Computed values

Crystal  System  Functional  Remark  Vibrational frequency of H in the fixed host (lower of two modes across the path) [cm⁻¹]  Vibrational frequency of H in the fixed host (higher of two modes across the path) [cm⁻¹]
transition state for hydrogen diffusion into ferromagnetic nickel(100)  H coverage 1.8 atoms/nm², between the most stable surface site and the most stable subsurface site up to 2.15 Å deep  rev-vdW-DF2  -  1284  1587
H penetration TS at NiAl(100) (Al-terminated)  hydrogen coverage 1.5 nm⁻², connecting the most favorable sites at most 2.15 Å and 2.15–4.3 Å beneath the surface  rev-vdW-DF2  -  833  1562
the transition state for diffusion of H into the Ru(10-10) surface  the most weakly bound atom of an adsorbed layer of 10.1 H atoms/nm² (7 per cell), with the others left on the surface, between its most stable site up to 2.15 Å deep and that 2.15 to 4.3 Å deep  rev-vdW-DF2  the saddle leads to a state with another adatom moved  1778  1801